First-principles data

amorphous InGaZnO$_4$ quenched at 3 K/ps, In atom (bonded to 5 O at 2.09 to 2.22 Å), defect-free, quenched sample 7 by r²SCAN with semicore states (remark: such values missed their lab check, which had only other elements; a learned potential made the glass) => ¹¹⁵In NQCC (C_Q) 150 MHz